compound  symmetry  method  remark  result  experiment
Ga1 Ge1 H1 Sr1  No. 156  PET-OMat-S+D3(BJ) (machine-learned potential)  -  elastic constant C44 45.07 GPa; Poisson's ratio (Hill average) 0.178; longitudinal speed of sound in a polycrystal 4.633 km/s; transverse speed of sound in a polycrystal 2.900 km/s; elastic Debye temperature 358.4 K  -
Li2 O6 Sb1 V1  No. 148  PET-MAD-S 1.6 (machine-learned potential)  -  elastic constant C44 120.7 GPa; Poisson's ratio (Hill average) 0.233; longitudinal speed of sound in a polycrystal 7.935 km/s; transverse speed of sound in a polycrystal 4.680 km/s; elastic Debye temperature 724.1 K  -
Co1 Mo1 Ni1  No. 107  MACE-MPA-0 (machine-learned potential)  -  elastic constant C44 126.2 GPa; Poisson's ratio (Hill average) 0.335; longitudinal speed of sound in a polycrystal 5.393 km/s; transverse speed of sound in a polycrystal 2.685 km/s; elastic Debye temperature 386.5 K  -
wurtzite CdTe  P63mc  PET-OMAD-S (machine-learned potential)  -  elastic constant C44 11.59 GPa; Poisson's ratio (Hill average) 0.354; longitudinal speed of sound in a polycrystal 3.156 km/s; transverse speed of sound in a polycrystal 1.499 km/s; elastic Debye temperature 154.5 K  CdTe (zincblende, F-43m): Poisson's ratio = 0.41, longitudinal speed of sound = 3.35 km/s, transverse speed of sound = 1.7 km/s (300 K), Debye temperature = 160 K (calorimetric, low-temperature limit)
CsPbCl<sub>2</sub>Br perovskite  No. 123  PET-OMAD-S+D3(BJ) (machine-learned potential)  -  elastic constant C44 2.43 GPa; Poisson's ratio (Hill average) 0.346; longitudinal speed of sound in a polycrystal 2.853 km/s; transverse speed of sound in a polycrystal 1.385 km/s; elastic Debye temperature 140.7 K  -
F1 Ni2 Sc1 Se3  No. 187  PET-OMat-S (machine-learned potential)  -  elastic constant C44 33.68 GPa; Poisson's ratio (Hill average) 0.325; longitudinal speed of sound in a polycrystal 4.728 km/s; transverse speed of sound in a polycrystal 2.407 km/s; elastic Debye temperature 312.1 K  -
Ge1 Hf5 N8  No. 82  PET-OMat-S (machine-learned potential)  doubtful: the cell is unstable against strain in DFT  elastic constant C44 70.20 GPa; Poisson's ratio (Hill average) 0.370  -
Mg6WSO12  R-3  PET-OMAD-S (machine-learned potential)  -  elastic constant C44 81.28 GPa; Poisson's ratio (Hill average) 0.277; longitudinal speed of sound in a polycrystal 7.433 km/s; transverse speed of sound in a polycrystal 4.129 km/s; elastic Debye temperature 632.1 K  -